DFT results

| compound | space group | system | theory | remark | result | experimental value |
|---|---|---|---|---|---|---|
| 3R graphite (carbon) | - | +1.5% (0001) biaxial strain | vdW-DF-cx | without LO-TO splitting | highest optical phonon frequency at Γ 1499 cm⁻¹ | unstrained C (diamond, Fd-3m): highest zone-centre phonon 1332 cm⁻¹ (single crystal, T2g, Raman) |
| NbZrO4 | P-4m2 | -1.5% biaxial strain in the (110) plane | PBE | - | unit cell dimension a 3.582 Å; c 5.099 Å; ρ 6.299 g cm⁻³; average nearest-neighbor distance 2.061 Å; minimum first-shell distance around O 2.046 Å; largest O–ligand distance in the first coordination shell 2.075 Å | - |